Computed values

## 6H-perovskite Ba3NiRu2O9
r2SCAN+U results
energy offset ΔE to the next same-spin valence band: 0.00 eV

## Zn2Fe2OTe3 (space group P-4m2)
r²SCAN results
energy offset ΔE to the next same-spin valence band: 0.00 eV